Calculated properties

* adsorbed Ni(cyclo-C(CHCH₃)CHCHCHCH) on the (111) facet of nickel: rev-vdW-DF2 sum of net atomic Bader charges over the adsorbate -0.30 e, adsorption-induced work function shift Δφ for a surface area of 0.85 nm² per adsorbate -1.38 eV, highest unscaled harmonic adsorbate frequency ω_max 3083 1/cm